DFT results

When NaAg2 (Fd-3m) (+0.5% biaxial strain in the (001) plane) is calculated with PBEsol, the room-temperature resistivity is 5.3 uOhm cm.

When cubic PtSn₂ (#225) (lattice parameters set to PtAl₂ values) is calculated with PBEsol, the room-temperature resistivity is 13.1 uOhm cm.